crystal  space group  theory  remark  ΔH$_{mix}$ relative to Zr$_2$Si$_2$SO$_7$ (Cm) and Sn$_2$Si$_2$SO$_7$ (Cm) [meV atom⁻¹]
ZrSn3Si4S2O14  Pm  PW91  doubtful: it includes the strain energy of another functional's geometry  -15.23